LaY2Rh9 (space group R-3m); HSE06; computed energy gap: 0.00 eV
Na3RuO5 (space group P3121); r2SCAN shifted to the HSE06 gap; ordinary refractive index at 589 nm: 3.94; c-axis refractive index at 589 nm: 2.46